DFT results

Ta4N3 (space group I4/mmm), +2.4% uniaxial strain along [001]; DFT (PBEsol); density of states within about 0.2 eV of the Fermi level 0.333 states/eV per atom; energy relative to the unstrained cell 11.94 meV/atom; uniaxial stress, positive in tension 13.22 GPa
Heusler Co2FeSn (space group Fm-3m); v2-sregTM; density of states within about 0.2 eV of the Fermi level 0.783 states/eV per atom; mean Fermi velocity 2.796 10⁵ m/s; spin polarisation near the Fermi level -60.16 %; largest spin moment on one atom 3.030 μB
ordered Sr₀.₅Ca₀.₅F (space group R3̄m, #166); optB86b-vdW; density of states within about 0.2 eV of the Fermi level 0.239 states/eV per atom
TiTaCN (space group Pmm2, #25); DFT (r2SCAN); density of states within about 0.2 eV of the Fermi level 0.640 states/eV per atom; mean Fermi velocity 2.805 10⁵ m/s; Drude plasma energy (mean over directions) 3.785 eV; resistivity times mean free path, ρλ (mean over directions) 11.43 10⁻¹⁶ Ω m²
TiIrCu (space group Cmcm); r2SCAN+D3(BJ)-ATM; density of states within about 0.2 eV of the Fermi level 0.680 states/eV per atom
RuCa₄ (space group Pm3̄m, #221); DFT (r2SCAN); density of states within about 0.2 eV of the Fermi level 0.744 states/eV per atom
AgInSe (space group Cmcm), on the lattice of KInSe; DFT (LDA); density of states within about 0.2 eV of the Fermi level 0.184 states/eV per atom
Al₇Ru (space group Pmmm, #47); GAM; density of states within about 0.2 eV of the Fermi level 0.416 states/eV per atom
Zr₂LaSrO₆ (space group I4̄2m, #121), at the lattice parameters of SrLaTi₂O₆; DFT (r2SCAN); density of states within about 0.2 eV of the Fermi level 0.290 states/eV per atom
alpha-WP₂, (100)-plane biaxial strain: -1.5%; r2SCAN+SOC; density of states within about 0.2 eV of the Fermi level 0.265 states/eV per atom
CdScLaMg (space group F4̄3m, #216), -1% strain applied along the [100] axis; DFT (PBEsol); density of states within about 0.2 eV of the Fermi level 1.214 states/eV per atom; mean Fermi velocity 2.446 10⁵ m/s; energy relative to the unstrained cell 0.426 meV/atom; uniaxial stress, positive in tension -0.542 GPa
InLa (space group Imma, #74); hybrid DFT (HSE06); density of states within about 0.2 eV of the Fermi level 0.381 states/eV per atom; mean Fermi velocity 5.907 10⁵ m/s
PtTa₂W (space group P4/mmm, #123); DFT (LDA); density of states within about 0.2 eV of the Fermi level 0.786 states/eV per atom; mean Fermi velocity 4.119 10⁵ m/s; shear modulus (Hill average) 88.25 GPa; Young's modulus (Hill average) 239.5 GPa; elastic constant C11 396.1 GPa; elastic constant C12 184.0 GPa
InAu₂Mg₃ (space group P4/mmm, #123); OFR2; density of states within about 0.2 eV of the Fermi level 0.313 states/eV per atom
IrLaBa (space group P3m1, #156); DFT (PBEsol); density of states within about 0.2 eV of the Fermi level 0.474 states/eV per atom; mean Fermi velocity 3.793 10⁵ m/s; shear modulus (Hill average) 9.21 GPa; Young's modulus (Hill average) 24.25 GPa; elastic constant C11 55.80 GPa; elastic constant C12 20.90 GPa
BaCuSnGe2 (space group I4mm); WC; density of states within about 0.2 eV of the Fermi level 0.279 states/eV per atom
ZrGeS₃Te (space group P3m1, #156); hybrid DFT (HSE06); density of states within about 0.2 eV of the Fermi level 0.150 states/eV per atom
AlZnPd₂ (space group P4/mmm, #123); DFT (r2SCAN); density of states within about 0.2 eV of the Fermi level 0.343 states/eV per atom; mean Fermi velocity 8.563 10⁵ m/s; Drude plasma energy (mean over directions) 7.484 eV; Drude plasma energy (in the basal plane) 7.373 eV; Drude plasma energy (along c) 7.702 eV; resistivity times mean free path, ρλ (mean over directions) 8.435 10⁻¹⁶ Ω m²
NbFeF₆ (space group Fm3̄m, #225), (001) in-plane biaxial strain of +1%, no out-of-plane cell relaxation; MVS; density of states within about 0.2 eV of the Fermi level 0.613 states/eV per atom; spin polarisation near the Fermi level -100 %; largest spin moment on one atom 3.796 μB
CuRu₂Ti₃ (space group P4/mmm, #123); TPSS; density of states within about 0.2 eV of the Fermi level 0.723 states/eV per atom
SnAlAgSc (space group Pmmm, #47); DFT (PBEsol); density of states within about 0.2 eV of the Fermi level 0.332 states/eV per atom; mean Fermi velocity 7.394 10⁵ m/s; shear modulus (Hill average) 46.25 GPa; Young's modulus (Hill average) 118.2 GPa; Drude plasma energy (mean over directions) 5.332 eV; resistivity times mean free path, ρλ (mean over directions) 14.11 10⁻¹⁶ Ω m²
CoTa₄Si (space group I422, #97), -0.8% strain applied along the [110] axis; hybrid DFT (HSE06); density of states within about 0.2 eV of the Fermi level 0.706 states/eV per atom; energy relative to the unstrained cell 1.004 meV/atom; uniaxial stress, positive in tension -2.657 GPa
CoRhP (space group P4/nmm, #129); DFT (LDA); density of states within about 0.2 eV of the Fermi level 0.766 states/eV per atom
MoHfB₄ (space group Immm, #71); DFT (LDA); density of states within about 0.2 eV of the Fermi level 0.270 states/eV per atom
Ga₂NbZr₃N₂ (space group P3m1, #156); AM05; density of states within about 0.2 eV of the Fermi level 0.470 states/eV per atom
Sn₂PtBa (space group R3̄m, #166); hybrid DFT (HSE06); density of states within about 0.2 eV of the Fermi level 0.311 states/eV per atom; mean Fermi velocity 7.948 10⁵ m/s
ordered Zr₀.₂₅Ti₀.₇₅Si (space group Pm, #6); HSEsol; density of states within about 0.2 eV of the Fermi level 0.197 states/eV per atom
V₂Hf₃CN₄ (space group P3m1, #156); hybrid DFT (HSE06); density of states within about 0.2 eV of the Fermi level 0.168 states/eV per atom; spin polarisation near the Fermi level 24.65 %; largest spin moment on one atom 0.766 μB
TiIrRhIn (space group I-4m2); DFT (LDA); density of states within about 0.2 eV of the Fermi level 0.302 states/eV per atom; mean Fermi velocity 6.335 10⁵ m/s
CuPdSbO (space group P4/nmm, #129), at the lattice parameters of PdCuAsO; r2SCAN+SOC; density of states within about 0.2 eV of the Fermi level 0.408 states/eV per atom
PtTa₃Hf₂ (space group R3̄m, #166); r2SCAN+SOC; density of states within about 0.2 eV of the Fermi level 0.683 states/eV per atom
WV₂B₆ (space group R3̄m, #166); AM05; density of states within about 0.2 eV of the Fermi level 0.451 states/eV per atom